Computed values

Compound	Space group	Case	Theory	Mean width of the phonons, as a share of their frequency, in HSE06 at 300 K [%]	Share of the lattice thermal conductivity that is tunnelling between modes at 300 K by the Boltzmann equation in HSE06 [%]
monoclinic GeNiO₃	C2/m	temperature: 300	Boltzmann equation in the hybrid HSE06	1.2	1.19